Computed values

HfSbS4 in C2/m, sheet, 2 layers; r²SCAN+rVV10; density of states N(E) averaged over approximately EF ± 0.2 eV 0.301 states/eV per atom
Ru₅Rh₂Al₇ in #10, silicon substituting for aluminum (site 3 of 4), 1 in every 14 substituted; HSE06 hybrid DFT; density of states N(E) averaged over approximately EF ± 0.4 eV 0.327 states/eV per atom
RuSi4P4 in P1, Te substituting for P (site 4 of 4), 1 in 24; MS-PBEl (remark: doubtful: it includes the strain energy of another functional's geometry); ΔE_sub 2.66 eV
Ti₂NiAl₃, (101̄0) slab, thickness ≈ 9 Å, indices referred to the ordered cell, Cu substituted for the outermost Al; DFT (PBEsol); total magnetic moment per atom 0.17 μB per atom